Computed values

fluorinated wurtzite ZnO(10-10), with 11.9 F per nm², surface Zn atom (bonded to 3 O and F, and to O of the adsorbate; 2.5 Å below the adsorbate-free surface's top heavy atom) beside reacted HCOOH (split into CHO2 (on Zn) and H (on O)), coverage 0.75 per nm²; r²SCAN+rVV10 (remark: the surface is metastable, as it has a lower form; other products may be lower); shortest bond length Zn-O: 1.99 Å; longest bond length Zn-O: 2.02 Å; bond length Zn-F: 2.14 Å; bond length Zn-O (to the adsorbate): 2.13 Å
amorphous InGaZnO4 with a surface OH density of 6.9 nm⁻², surface Zn atom (bonded to 4 O; 2.6 Å below the adsorbate-free surface's top heavy atom) beside the adsorbed product of the step O-H* + O-Mg(C5H5)* → (O)2Mg* + CpH (earlier: MgCp2 binds at O-H and loses Cp as CpH), coverage 0.86 per nm²; r²SCAN+rVV10 (remark: one small patch, and a learned potential made the glass; the surface is metastable, as it has a lower form; the product may have lower forms); shortest bond length Zn-O: 1.93 Å; longest bond length Zn-O: 2.06 Å